DFT results

OH-terminated α-cristobalite SiO$_2$(101) bearing 4.9 single Si–OH groups per square nanometer, S atom (in Cl3HMoS; bonded to H and Mo) of the adsorbed product of the step O-MoCl4* + H2S → O-MoCl3(SH)* + HCl (earlier: MoCl5 binds at O-H and loses Cl as HCl), at a coverage of 0.61/nm² by r2SCAN ΔSCF on r2SCAN+rVV10 geometries (remark: not checked against measurements; the product may have lower forms) -> E$_B$(S 2p3/2) − E$_B$(S 2p3/2 of S bonded to 2 H in gas-phase H$_2$S) -1.19 eV, initial-state component of the S 2p3/2 binding energy shift with respect to S coordinated by 2 H atoms in gaseous H$_2$S 1.11 eV, final-state relaxation contribution to the S 2p3/2 chemical shift from sulfur bonded to 2 hydrogen atoms in the free H$_2$S molecule -2.30 eV
interstitial F in amorphous InGaZnO4 of low density (5.53 g/cm³), at a site where it rests at charge -1 as a fluoride ion, with F bonded to In at 2.20 Å, In at 2.20 Å, Zn at 2.30 Å, Fermi level at the conduction band minimum, against ½F2 by HSE06 (remark: a learned potential made the glass; not checked against measurements; one site in one model) -> formation energy in charge state -1 -3.20 eV
Si(100)-(2×1) slab with one NH$_2$ at the same end of every dimer in a row and one H at the opposite end, Hf atom (bonded to 4 Cl, and to 2 N of the surface) of intact adsorbed HfCl4, at a coverage of 0.85/nm² by r2SCAN+rVV10 -> minimum Hf–Cl bond length 2.36 Å, maximum bond distance r$_{max}$(Hf–Cl) 2.42 Å, distance from adsorbate Hf to the bonded surface N atom 2.41 Å, perpendicular height above the outermost heavy atom of the adsorbate-free substrate 1.5 Å
Ir [No. 225], strained along the (111) plane normal, no lateral cell relaxation by r2SCAN -> interatomic distance for the most elongated Ir–Ir neighbor pair under 0% tensile strain 2.718 Å, interatomic distance for the most elongated Ir–Ir neighbor pair under 1.2% tensile strain 2.740 Å, interatomic distance for the most elongated Ir–Ir neighbor pair under 3% tensile strain 2.772 Å, interatomic distance for the most elongated Ir–Ir neighbor pair under 6% tensile strain 2.827 Å